Crystal & Symmetry & Case & Method & Result \\
\hline
Pd$_2$Rb$_3$KH$_4$ & Amm2 & - & HSE & volume 23.6 Å³ per atom \\
In3BP4 & Amm2 & - & GGA-PBEsol & lowest optical phonon at the zone centre (negative if imaginary) 39.22 cm⁻¹ \\
Ni$_2$YGe & R$\bar{3}$m & - & GGA-PBEsol & density of states within about 0.2 eV of the Fermi level 0.623 states/eV per atom; mean Fermi velocity 5.087 10⁵ m/s; shear modulus (Hill average) 45.11 GPa; Young's modulus (Hill average) 119.4 GPa; elastic constant C11 234.6 GPa; elastic constant C12 92.28 GPa \\
perovskite MgKF$_3$ & - & [001], [110] shear strain component = +2.25% & DFT-LDA & energy relative to the unstrained cell 0.954 meV/atom; shear stress 1.104 GPa \\
WCo2 & Immm & - & OFR2 & energy of formation 0.07 eV per atom \\
Ga$_2$Zn$_2$Y & I4/mmm & pressure: 1.5 GPa & AM05 & density of states within about 0.2 eV of the Fermi level 0.240 states/eV per atom \\
Sc$_2$CuAgSe$_4$ & I$\bar{4}$ & pressure: 4 GPa & r²SCAN+SOC & volume 24.3 Å³ per atom \\
ZrSnO4 & I-4m2 & +2.4% biaxial strain in the (001) plane & PET-OMat-S (machine-learned potential) & volume 14.8 Å³ per atom \\
Fr2CuCl5 & P4/mmm & - & PBEsol+SOC & net moment 0.09 μB per atom \\
Al$_2$BiLaO$_6$ & I4mm & - & r²SCAN+D3(BJ)-ATM & mean electron mass 0.34 electron masses \\
LaRb$_3$F$_6$ & C2/m & - & DD-RSH-CAM & computed smallest direct gap 12.05 eV \\
AlGaPAs & R3m & - & GGA-PBEsol & volume 21.5 Å³ per atom \\